DFT results

When a Si dangling bond (backed by two Si and one Ge) with B in place of the Si near the interface of SiO2 on Si0.5Ge0.5(001) strained to Si (0.8 Å deep in Si$_{0.5}$Ge$_{0.5}$, measured from interface 2) is calculated with TASK (remark: one site in one model; shallow levels aren't counted), the preferred charge state in the p-type limit (Fermi level at the Si$_{0.5}$Ge$_{0.5}$ VBM) is 0.00 e and the lowest-energy charge state with the Fermi level at the Si$_{0.5}$Ge$_{0.5}$ CBM is -1 e.